First-principles data

## In3AlAs4 (No. 215), point defect Au_In, an ordered alloy
r²SCAN+rVV10 results
nearest-neighbor Au-As distance (charge state 0): 2.53 Å
gold displacement from the lattice site in the 0 charge state: 0.01 Å
nearest-neighbor Au-As distance (charge state -1): 2.54 Å
gold displacement from the lattice site in the -1 charge state: 0.00 Å
nearest-neighbor Au-As distance (charge state -2): 2.51 Å
gold displacement from the lattice site in the -2 charge state: 0.05 Å

## InAl3As4 (No. 215), point defect Au_Al, an ordered alloy
DFT-r2SCAN results
remark: this charge state isn't settled
nearest-neighbor Au-As distance (charge state +2): 2.52 Å
gold displacement from the lattice site in the +2 charge state: 0.06 Å
nearest-neighbor Au-As distance (charge state 0): 2.53 Å
gold displacement from the lattice site in the 0 charge state: 0.00 Å